First-principles data

An O atom (bonded to 4 Zn; to 5 Zn without the defect; 3.24 Å from the defect) at an O vacancy (charge 0; the missing O was bonded to 1 Ga and 2 Zn; nearest metals Zn at 1.6 Å, Zn at 1.6 Å, Ga at 2.4 Å, Zn at 2.7 Å and Zn at 2.8 Å) in amorphous gallium zinc oxide with an atomic Ga:Zn ratio of 1:5 was studied in HSE06 on r2SCAN geometries (remark: such values missed their lab check; a learned potential made the glass), where its ¹⁷O C_Q equals 4.34 MHz.

Within r²SCAN, an O atom (bonded to 4 In at 2.12 to 2.52 Å) in amorphous indium gallium oxide with an atomic In:Ga ratio of 3:1 (defect-free, melt-quenched sample 8) (remark: such values missed their lab check; a learned potential made the glass) is found to have a ¹⁷O C_Q of 2.10 MHz and an asymmetry parameter η of the electric field gradient tensor of 0.30.

Within r²SCAN, an O atom (bonded to 3 Ga at 1.88 to 1.93 Å) in amorphous In-Ga oxide (In:Ga = 1:2) (defect-free, quenched sample 6) (remark: such values missed their lab check; a learned potential made the glass) is found to have a ¹⁷O C_Q of 6.17 MHz and an asymmetry parameter η of the electric field gradient tensor of 0.62.

An O atom (bonded to 1 Ga and 2 Zn at 1.87 to 1.92 Å) in amorphous gallium zinc oxide with an atomic Ga:Zn ratio of 1:2 (defect-free, melt-quenched sample 5) was studied in HSE06 on r2SCAN geometries (remark: such values missed their lab check; a learned potential made the glass), where its ¹⁷O C_Q equals 4.85 MHz.

Within LAK on r2SCAN geometries, an O atom (bonded to 3 In; 3.59 Å from the defect) at interstitial H (charge -1; as H on metal; nearest metals In at 1.7 Å, In at 3.1 Å, In at 3.1 Å, In at 3.2 Å and In at 3.5 Å) in non-crystalline In2O3 (remark: such values missed their lab check; a learned potential made the glass; usually not the lowest form at this charge; includes a lasting rearrangement of the glass) is found to have a ¹⁷O C_Q of 5.22 MHz.

Within HSE06 on r2SCAN geometries, an O atom (bonded to 3 Ga at 1.91 to 1.94 Å) in non-crystalline Ga2O3 (defect-free, melt-quenched sample 5) (remark: such values missed their lab check; a learned potential made the glass) is found to have a ¹⁷O C_Q of 5.87 MHz.

An O atom (bonded to 2 In and 1 Zn; 2.55 Å from the defect) at an O vacancy holding two H (charge 0; as two H on metals; the missing O was bonded to 3 In and 1 Zn; nearest metals In at 2.0 Å, In at 2.1 Å, In at 2.4 Å, Zn at 2.7 Å and In at 3.3 Å) in amorphous indium zinc oxide with an atomic In:Zn ratio of 2:1 was studied in HSE06 on r2SCAN geometries (remark: such values missed their lab check; a learned potential made the glass), where its ¹⁷O C_Q equals 5.49 MHz.

Within HSE06 on r2SCAN geometries, an O atom (bonded to 1 Ga and 2 Zn; 3.07 Å from the defect) at an O vacancy with one H 2.8 Å away (charge -1; as H on metal; the missing O was bonded to 4 In; the metals nearest to the vacant site are In at 1.7 Å, In at 2.0 Å, In at 2.2 Å, In at 2.4 Å and Ga at 3.4 Å) in amorphous 3:2:1 indium-gallium-zinc oxide (remark: such values missed their lab check; a learned potential made the glass; it may ionize in a larger cell; metals trap two of the electrons, and in HSE06 such forms are almost never as stable as charge +1) is found to have a ¹⁷O C_Q of 4.98 MHz.

An O atom (bonded to 1 Ga and 2 Zn; 3.15 Å from the defect) at an O vacancy holding one H (charge -1; as H on metal; the missing O was bonded to 1 In and 2 Zn; nearest metals Zn at 1.6 Å, Zn at 1.8 Å, In at 1.8 Å, In at 2.8 Å and Zn at 2.8 Å) in amorphous In-Ga-Zn oxide (In:Ga:Zn = 1:1:4) was studied in HSE06 on r2SCAN geometries (remark: such values missed their lab check; a learned potential made the glass; metals trap two of the electrons, and in HSE06 such forms are almost never as stable as charge +1), where its ¹⁷O C_Q equals 4.24 MHz.

Within LAK on r2SCAN geometries, an O atom (bonded to 2 In and 1 Ga; to 3 In and 1 Ga without the defect; 3.03 Å from the defect) at interstitial H (charge +1; as a hydroxyl; nearest metals Ga at 2.5 Å, In at 2.7 Å, In at 2.8 Å, Ga at 3.1 Å and In at 3.1 Å) in amorphous indium gallium oxide with an atomic In:Ga ratio of 2:1 (remark: such values missed their lab check; a learned potential made the glass; includes a lasting rearrangement of the glass) is found to have a ¹⁷O C_Q of 4.71 MHz.

Within HSE06 on r2SCAN geometries, an O atom (bonded to 2 In, 1 Ga and 1 Zn; 3.93 Å from the defect) at interstitial H (charge +1; as a hydroxyl; nearest metals In at 2.6 Å, In at 2.6 Å, Zn at 2.7 Å, In at 2.8 Å and In at 3.3 Å) in amorphous 10:1:1 indium-gallium-zinc oxide (remark: such values missed their lab check; a learned potential made the glass) is found to have a ¹⁷O C_Q of -3.56 MHz.

Within HSE06 on r2SCAN geometries, an O atom (bonded to 2 In and 2 Ga; 2.99 Å from the defect) at an O vacancy holding two H (charge 0; as two H on metals; the missing O was bonded to 1 In, 1 Ga and 2 Zn; nearest metals Zn at 1.9 Å, Zn at 2.0 Å, In at 2.2 Å, Ga at 2.3 Å and Ga at 3.6 Å) in amorphous 1:4:1 indium-gallium-zinc oxide (remark: such values missed their lab check; a learned potential made the glass; includes a lasting rearrangement of the glass) is found to have a ¹⁷O C_Q of -2.80 MHz.